Computed values

We ran HISS on Sr6Bi3IBr2 (C2/m) and found that its conduction-band effective mass is 0.21 mₑ.